Q: What does RPBE give for O diffusion along the Σ5 (310)[001] symmetric tilt grain boundary in fcc Ir (remark: the same calculation in r2SCAN missed its lab check)?
A: The energy of the substitutional O above the most stable state of O there is 0.35 eV and the energy of the interstitial O above the most stable state of O there is 0.00 eV.